La₂Au [Immm] by WC → electronic density of states near the Fermi level (within about 0.4 eV) 1.546 states/eV per atom
K2MgBr2I2 [I4/mmm] by GGA-PBEsol → ε∞ (isotropic average) 3.312, n∞ (orientational average) 1.820, double refraction (ne − no) 0.032
BeCd3Te4 [Pmm2] by HSE06 hybrid DFT → calculated direct band gap 1.907 eV
ordered Zn₀.₅Hg₀.₅S [Pmn2₁] by Stillinger-Weber (force field) → lowest q = 0 optical phonon frequency ν_opt (minus sign if imaginary) 27.94 cm⁻¹
RbCrTe₂ [R3m] by HSE06 hybrid DFT → cell volume per atom 31.2 Å^3/atom
GaAl₂P₂As [I4̄m2], +1.5% uniaxial strain parallel to [110] by r2SCAN meta-GGA → E(ε) − E(0) 1.373 meV per atom, tension-positive uniaxial stress 1.438 GPa
cubic BaMoO₃ by GGA-PBEsol → lowest q = 0 optical phonon frequency ν_opt (minus sign if imaginary) 138.6 cm⁻¹
ordered Ge₀.₇₅Sn₀.₂₅ [R3m] by r2SCAN meta-GGA → electronic density of states near the Fermi level (within about 0.2 eV) 0.037 states/eV per atom